Calculated properties

## TlGaGe2Te2 (No. 160), nanosheet, 2 layers thick
LDA results
remark: doubtful
electron work function: 5.04 eV